Calculated properties

Formula	Symmetry	Case	Functional	κph ∥ c (300 K, BTE, r2SCAN) [W/mK]
Ca3Zn3W2O12	Ia-3d	temperature: 300	r2SCAN	2.34
NaHoTiO4	P-42_1m	temperature: 300	r2SCAN	1.21
Li2Zn2Mo3N6	P3m1	temperature: 300	r2SCAN	1.10
LiMgAlH6	P321	temperature: 300	r2SCAN	11.61
FeTiTe	F-43m	temperature: 300	r2SCAN	25.22
FrUTaO6	P21	temperature: 300	r2SCAN	1.41
Rb2PoO3	P2_1/c	temperature: 300	r2SCAN	1.01
Pb2Sm2O7	Fd-3m	temperature: 300	r2SCAN	5.69
tetragonal PrVO4	I4_1/amd	-	r2SCAN	11.32